Calculated properties

vdW-DF-cx run on Au4Pt (Immm, No. 71) finished: density of states N(E) averaged over approximately E_F ± 0.2 eV = 0.379 states/eV per atom
DFT-PBEsol run on T′-lanthanum cuprate, +1.6% biaxial strain parallel to (100) finished: density of states N(E) averaged over approximately E_F ± 0.2 eV = 0.117 states/eV per atom, strain-induced change in total energy = 4.000 meV per atom, average in-plane stress (tensile positive) = 3.110 GPa
DFT-HSE06 run on CoPt2W (Cmcm, No. 63), at a pressure of 2 GPa finished: density of states N(E) averaged over approximately E_F ± 0.2 eV = 0.409 states/eV per atom, spin polarization near the Fermi level = -5.59 %, largest single-site spin moment (m_max) = 2.288 μB
DFT-r2SCAN run on GeSb2Se2Te2 (R-3m, No. 166), at a pressure of 1 GPa finished: density of states N(E) averaged over approximately E_F ± 0.2 eV = 0.447 states/eV per atom